PBEsol+DMFT at 600 K predicts that Al2V3S6 (space group P-31c) (double counting: following, bands: pbesol, kelvin: 600) has a relative DMFT spectral weight of the magnetic ions at the poorer gap edge (taken as 0 for no gap or a gap set by a wide band) of 70 %.

r2SCAN+D4 predicts that the (0001) surface of As2TeSe2 (space group R-3m) has a surface energy of 0.18 J/m^2.

DFT (r2SCAN) predicts that InN4Y3 (space group P3m1) has a formation enthalpy of -1.47 eV per atom.

diffusion Monte Carlo on cohesion (with LDA's fixed nodes) predicts that B3BaC2N (space group C2) has an atomisation energy per atom calculated with diffusion QMC of 6.38 eV per atom.